Mn2Bi3, thin film exposing the (0001) face, about 9 Å thick, with Cr for the outermost Mn / HSE03 / DOS near EF (about ±0.2 eV) 0.476 states/eV per atom / spin polarization near EF 18.40 % / maximum atom-resolved spin moment 4.202 μ_B